Compound	Symmetry	Case	Functional	Remark	E_f [eV]
monoclinic SrSnO3	P2_1/m	neutral oxygen vacancy defect (Vac(O)) (site 1 of 3), pure-element reservoirs, 30-atom supercell	MACE-MPA-0 (machine-learned potential)	doubtful: it relaxed to a cell whose proportions differ from the given one's by over 8%	2.77